Computed values

FE PbTiO3 (tetragonal, P4mm, (001) orientation) between the Co-terminated faces of two CoAl(001) electrodes shorted together (16 cation planes thick, ending in TiO2 below and PbO above, CsCl-type CoAl strained to fit the film, abrupt single-domain model, polarized toward the top interface, at the interface that the polarization points away from) was studied in r²SCAN+rVV10 (remark: not checked against measurements), where its areal density of contacts from the film's O to the electrode's Co equals 13.3 per nm², its shortest length of contacts from the film's O to the electrode's Co equals 1.84 Å, its mean length of contacts from the film's O to the electrode's Co equals 1.85 Å, its areal density of contacts from the film's Ti to the electrode's Co equals 26.6 per nm², its shortest length of contacts from the film's Ti to the electrode's Co equals 2.87 Å and its mean length of contacts from the film's Ti to the electrode's Co equals 2.87 Å.